[ωB97X-D3(BJ)] the gas-phase ligand exchange InH2(CH3) + SiH4 → InH3 + SiH3CH3: d(In–H) of the new bond in the first product = 1.72 Å, Mayer bond order of the first product's new indium–hydrogen bond = 0.96, q_Hirshfeld(In) in product 1 = 0.45 e, new Si–C bond length in the second product = 1.87 Å, MBO(Si–C) for the new bond in the second product = 1.10, Hirshfeld charge on Si in the second product = 0.31 e